{"formula": "trigonal EuSiP2O8", "sg": "P-3", "xc": "HSE", "largest site-resolved magnetic moment [Bohr magnetons]": 6.89, "saturation magnetization [T]": 0.59, "min(E_non-FM) − EFM [meV per magnetic atom]": 0.0}